First-principles data

adsorbed layer of SiCl on Si-terminated TaSi2(10-12), 1.53 nm² cell; optB88-vdW//rev-vdW-DF2 (remark: not checked against measurements); mean formation energy per adsorbate at 0.7 per nm², referenced to SiH4(g), HCl(g) and H2(g): -1.46 eV; mean formation energy per adsorbate at 2.6 per nm², referenced to SiH4(g), HCl(g) and H2(g): -1.50 eV; mean formation energy per adsorbate at 3.9 per nm², referenced to SiH4(g), HCl(g) and H2(g): -1.51 eV; mean formation energy per adsorbate at 7.9 per nm², referenced to SiH4(g), HCl(g) and H2(g): -1.26 eV; mean formation energy per adsorbate at 8.5 per nm², referenced to SiH4(g), HCl(g) and H2(g): -1.17 eV; mean formation energy per adsorbate at 11.8 per nm², referenced to SiH4(g), HCl(g) and H2(g): -0.78 eV
Ir(211) surface with adsorbed single Ir atoms, 1.09 nm² cell; optB88-vdW//rev-vdW-DF2 (remark: not checked against measurements; at best metastable in rev-vdW-DF2; lies above a mixture of thinner and denser layers in rev-vdW-DF2); E_f per adsorbate at 17.4 nm⁻² (average, referenced to bulk Ir): 0.29 eV
O overlayer of adatoms on Al-terminated Al3Ta(110), 1.4 nm² cell; rev-vdW-DF2 (remark: not checked against measurements; the surface itself rearranges; may be far too high, as forms that rebuild the surface were set aside); average formation energy per adsorbate at a coverage of 21.5 nm⁻², relative to gas-phase O2: -4.20 eV
CH adsorbed on Si-terminated tetragonal MoSi2(112), 1.24 nm² cell; RPBE//rev-vdW-DF2 (remark: not checked against measurements); integral formation energy per adsorbate at 0.8 nm⁻², CH4(g)/H2(g) references: 1.18 eV; integral formation energy per adsorbate at 3.2 nm⁻², CH4(g)/H2(g) references: 1.32 eV; integral formation energy per adsorbate at 9.7 nm⁻², CH4(g)/H2(g) references: 1.71 eV